{"formula": "InGaBP₃", "sg": "Cm", "xc": "DFT (PBE)", "mean first-shell distance ⟨R⟩ for the P site [Å]": 2.287}
{"formula": "InBAl₂P₄", "sg": "Pm", "xc": "DFT-LDA", "mean first-shell distance ⟨R⟩ for the P site [Å]": 2.248}